First-principles data

According to DFT (r2SCAN), a Zn atom (bonded to 4 O; 3.74 Å from the defect) at interstitial H (charge -1; as a hydroxyl; nearest metals Ga at 2.4 Å, Zn at 2.5 Å, Ga at 3.1 Å, Ga at 3.6 Å and Zn at 3.6 Å) in low-density a-InGaZnO₄ (ρ = 5.24 g/cm³) (remark: such values missed their lab check; a learned potential made the glass; it may ionize in a larger cell; metals trap two of the electrons, and in HSE06 such forms are almost never as stable as charge +1; includes a lasting rearrangement of the glass) has a quadrupole coupling C_Q of ⁶⁷Zn of 33.7 MHz and a field-gradient asymmetry η of 0.56.